At the GGA-PBEsol level, orthorhombic FeCo7 in Pmmm, no. 47 shows an electronic density of states near the Fermi level (within about 0.2 eV) of 1.048 states/eV per atom, a spin polarisation of the electronic states near the Fermi level of -67.14 %, a max. atomic spin moment m_s of 2.469 μB and an energy difference ΔE with respect to the Fm-3m phase of 4.87 meV atom⁻¹. At the r²SCAN level, rhombohedral Ga2AsSb in R3m, no. 160 shows an electronic density of states near the Fermi level (within about 0.2 eV) of 0.022 states/eV per atom.